Calculations on the Ba₂ZrO₄ (001)/CdSnP₂ (100) heterointerface with r²SCAN+rVV10 with HSE06 band edges yield a valence offset (film less substrate) of -2.73 eV and a conduction offset (film less substrate) of 0.686 eV.

With r²SCAN+rVV10 with HSE06 band edges, we obtain for the YCuS₂ (001)/GaAs (111)B heterointerface, lattice match 2 a valence offset (film less substrate) of -1.06 eV and a conduction offset (film less substrate) of 0.289 eV.

With r²SCAN+rVV10, we obtain for a film of NiSb (101̄0) on Mg₃Nb₆O₁₁ (112̄0) (remark: this method failed a lab check: work of separation) a work of separation of 1.24 J/m².

Calculations on Cmcm TiSi2(010) on P-421m BaSe3(001) with r²SCAN+rVV10 (remark: this method failed a lab check: work of separation) yield a work of separation of 2.00 J/m².

With r²SCAN+rVV10, we obtain for Pnnm RuSb2(010) on Imma SiB3(100) a work of separation of 2.55 J/m², a shortest distance across of 2.30 Å and an interface dipole of -0.584 eV.

Calculations on Pm-3m SrTiO3(110) on R-3m TlSbTe2(01-12) with r²SCAN+rVV10 with HSE06 band edges yield a valence offset (film less substrate) of -3.02 eV and a conduction offset (film less substrate) of 0.206 eV.

With r²SCAN+rVV10, we obtain for a film of InGaSb₂ (001) [zincblende (100)] on Ca₄As₂O (001) a work of separation of 0.893 J/m², a shortest distance across of 2.74 Å and an interface dipole of 1.34 eV.

With r²SCAN+rVV10, we obtain for a film of Er (101̄1) on Ca₃VN₃ (001) (remark: this method failed a lab check: work of separation) a work of separation of 1.92 J/m².

With r²SCAN+rVV10, we obtain for a film of Ag (111) on LaMg₃ (111) a work of separation of 1.99 J/m², a shortest distance across of 2.56 Å and a contact potential of 0.723 eV.

Calculations on the Bi₂Te₂S (0001)/InN (0001)A heterointerface with r²SCAN+rVV10 with HSE06 band edges yield a valence offset (film less substrate) of 0.942 eV and a conduction offset (film less substrate) of 0.491 eV.

Calculations on a film of TiSi (210) on HfC (100) with r²SCAN+rVV10 yield a work of separation of 1.95 J/m², a shortest distance across of 1.92 Å and a contact potential of 0.281 eV.

Calculations on a film of Au (111) on LaAsTe (001) with r²SCAN+rVV10 (remark: this method failed a lab check: work of separation) yield a work of separation of 1.31 J/m².

Calculations on the copper zinc aluminum selenide CuZn₂AlSe₄ (I4̄2m) with r²SCAN+rVV10 yield a shear modulus of 30 GPa and a Young's modulus of 80 GPa.

With r²SCAN+rVV10 with HSE06 band edges, we obtain for InGaO₃ (112̄0) contacted by Rh (100) (remark: this method failed a lab check: a barrier's change between two metals on one substrate) an electron barrier of 0.188 eV and a hole barrier of 3.11 eV.

With r²SCAN+rVV10 with HSE06 band edges, we obtain for the CaAl₄O₇ (100)/hexagonal MoTe₂ (0001) heterointerface a valence offset (film less substrate) of -2.00 eV and a conduction offset (film less substrate) of 2.67 eV.

With r²SCAN+rVV10 with HSE06 band edges, we obtain for Ag (110)/1L-WSe₂ (remark: this method failed a lab check: a barrier's change between two contacts, against spectra) an electron barrier of 0.479 eV and a hole barrier of 1.27 eV.

Calculations on 1L-LaOI/1L-BiOBr with r²SCAN+rVV10 with HSE06 band edges (remark: this method failed a lab check: barrier for holes) yield a hole barrier from the lower sheet into the upper of -0.962 eV.

With r²SCAN+rVV10, we obtain for a film of CaTiO₃ (010) on As₂Te₃ (001) a work of separation of 0.467 J/m², a shortest distance across of 1.78 Å and an interface dipole of -1.84 eV.

With DFT-r2SCAN, we obtain for the hafnium molybdenum phosphide HfMoP (P6̄2m) a work of adhesion to Zn(0001) by r2SCAN of 2.22 J/m².

With r²SCAN+rVV10 with HSE06 band edges, we obtain for the In₂Ge₂O₇ (110)/Y₂Si₂O₇ (110) heterointerface a valence offset (film less substrate) of 0.371 eV and a conduction offset (film less substrate) of -2.37 eV.

Calculations on a film of KSmS₂ (0001) on GaAs (111)B, lattice match 2 with r²SCAN+rVV10 yield a work of separation of 0.716 J/m², a shortest distance across of 2.38 Å and an interface dipole of -3.91 eV.

With r²SCAN+rVV10, we obtain for the In (101)–YF₃ (010) interface a spacing of 2.95 Å.

Calculations on R-3 CaPdF6(01-12) on Cmc21 Si2N2O(100) with r²SCAN+rVV10 yield a shortest distance across of 1.66 Å.

With r²SCAN+rVV10, we obtain for a film of AlB2-type YSi₂ (101̄0) on SnF₃ (100), lattice match 2 a shortest distance across of 2.27 Å and an interface dipole of -0.448 eV.